crystal	space group	system	functional	strain normal to the (0001) plane [%]
Cu2SnCl6	R3	+3% biaxial strain in the (0001) plane	r2SCAN+D3(BJ)	-1.308
CaScLi2Ga2	P-3m1	under biaxial strain of +1.5% in the (0001) plane	r2SCAN	-0.633
LaAl2Si2	P-3m1	+3% biaxial strain in the (0001) plane	r2SCAN	-2.236
ordered MgSe0.5Te0.5	P3m1	under biaxial strain of -1.5% in the (0001) plane	r2SCAN	1.258